Computed values

Task: estimate the HSE result for the neutral V_O defect (site 2 of 3) in monoclinic ZrTi2O6 (C2, no. 5) (36-atom cell).
Answer: calculated widest gap near the Fermi level 3.216 eV and calculated gap between filled and empty levels 2.279 eV

Task: estimate the GGA-PBEsol result for the F_O defect in rutile-type zirconia (12.5% F) (remark: doubtful).
Answer: net spin moment of the cell 0.479 μB and largest spin moment on one atom 0.078 μB

Task: estimate the GGA-PBEsol result for tetragonal CaY2Zn2 (P4/mbm, no. 127).
Answer: elastic constant C33 59.69 GPa, elastic constant C44 19.99 GPa, Poisson's ratio (Hill average) 0.332, longitudinal speed of sound in a polycrystal 3.932 km/s, transverse speed of sound in a polycrystal 1.972 km/s and elastic Debye temperature 225.3 K

Task: estimate the LDA+SOC result for a 2D slab of trigonal SbTeCl (P3m1, no. 156) (1 layer).
Answer: calculated band gap 1.23 eV

Q: What does MACE-MPA-0+D3(BJ) (machine-learned potential) give for the Ca_Sn defect (site 2 of 2) in rhombohedral SnS2 (tin disulfide) (R-3m, no. 166) (1 in 12)?
A: The substitution energy is -0.85 eV.

Task: estimate the GGA-PBEsol result for orthorhombic NbMoS2Se2 (Imm2, no. 44).
Answer: density of states within about 0.4 eV of the Fermi level 0.380 states/eV per atom

Q: What does rSCAN give for a 2D slab of monoclinic Sn2S3 (tin sesquisulfide) (P21/m, no. 11) (2 layers)?
A: The ionization energy is 5.76 eV.
In the lab, Sn2S3 (Pnma) shows an ionisation energy of 4.66 eV (single crystal, 300 K, XPS).

Q: What does GGA-PBEsol give for TlIn2WO3F3 (R3)?
A: The median energy of the optical transitions is 4.740 eV and the hole mass (harmonic mean over directions) is 1.111 m_e.

Task: estimate the GGA-PBEsol result for the Ta_Y defect in cubic YPdZn4 (F-43m, no. 216) (1 in 4).
Answer: density of states within about 0.4 eV of the Fermi level 0.465 states/eV per atom

Task: estimate the HSE result for the neutral V_Ti defect in tetragonal Ti2Rh9Zn (P4/mmm, no. 123) (48-atom cell, from the pure elements) (remark: doubtful: it includes the strain energy of another functional's geometry).
Answer: formation energy 5.51 eV

Q: What does r²SCAN give for orthorhombic Rh2Ni3 (Immm, no. 71)?
A: The net magnetic moment is 0.91 μB/atom.

Q: What does DFT-LDA give for monoclinic CdSn2O2Br2 (C2/m, no. 12)?
A: The volume is 21.3 Å³/atom.

Q: What does r²SCAN+SOC give for the (100) surface plane of tetragonal LaPdAgSn2 (P4/nmm, no. 129) (9.1 Å film)?
A: The density of states within about 0.2 eV of the Fermi level is 0.639 states/eV per atom.

Q: What does HSE12s give for the neutral Cu_i defect in rhombohedral Cs2Cu3HfF12 (R-3m, no. 166) (36-atom cell) (remark: not the ground state; doubtful: the result may have an error that comes from the set-up or the analysis)?
A: The calculated widest gap near the Fermi level is 1.610 eV.

Task: estimate the r²SCAN-L result for the Pb_Cr defect in cubic Laves phase NbCr2 (1 in 16).
Answer: density of states within about 0.4 eV of the Fermi level 1.002 states/eV per atom

Task: estimate the EV93 result for the Br_O defect (site 3 of 4) in monoclinic Be2La2O5 (C2/c, no. 15) (1 in 20).
Answer: net spin moment of the cell 0.999 μB and largest spin moment on one atom 0.255 μB

Q: What does SevenNet-0 (machine-learned potential) give for orthorhombic Hf10Pd5Pt (Cmmm, no. 65) (close pair)?
A: The interaction energy of the pair (negative for attraction) is 0.030 eV.

Q: What does GGA-PBEsol give for the (11-20) surface of HfTiNbN3 (P3m1) (6.2 Å film)?
A: The work function is 3.27 eV.

Q: What does r²SCAN+D3(BJ)-ATM+SOC give for S substituting for Se (next to 3 Mg and 3 Sc) in MgScSe2 (P-3m1) (1 in 18)?
A: The density of states within about 0.4 eV of the Fermi level is 0.338 states/eV per atom.

Q: What does r²SCAN+rVV10 give for the (100) surface of Mo4Cr3 (I4/mmm) (7.5 Å film)?
A: The surface energy is 3.69 J/m2.

Q: What does DFT-LDA give for the (11-20) surface of YAlCO (R-3m) (5.2 Å film) (remark: doubtful: it includes the strain energy of another functional's geometry)?
A: The surface energy is 2.18 J/m2.

Task: estimate the TASK result for the (010) surface plane of monoclinic Ga5AlN3Sb3 (Cm, no. 8) (5.6 Å film).
Answer: ionization energy 5.08 eV

Q: What does HSE give for Na substituting for Ge in GeBi2Te4 (R-3m) (1 in 4) (remark: doubtful: it includes the strain energy of another functional's geometry)?
A: The substitution energy is -1.09 eV.

Task: estimate the GGA-PBEsol result for the Ru_Nb defect in tetragonal perovskite potassium niobate (1 in 8).
Answer: calculated gap between filled and empty levels 0.381 eV